Formula & observed & Theory & Calculated largest spacing between adjacent energy levels near the Fermi level [eV] & Calculated HOMO-LUMO energy gap ΔE$_{HL}$ [eV] \\
\hline
kyanite (Al$_{2}$SiO$_{5}$) & band gap 9.4 eV (kyanite, 300 K, normal-incidence specular reflectance) & HSE06@PBE & 7.605 & 7.605 \\